| Crystal | Symmetry | Case | Theory | Result |
|---|---|---|---|---|
| trigonal Au7 Pd2 | P-31m | - | PBEsol+DMFT | largest lasting moment of a d shell in the paramagnet 0.018 μB; largest instantaneous moment of a d shell 0.607 μB; mass enhancement of the quasiparticles 1.015 |
| monoclinic F5 Sr1 Ti1 | C2/c | external pressure of 4.5 GPa | GW (G0W0 from r²SCAN) | theoretical band gap 3.93 eV |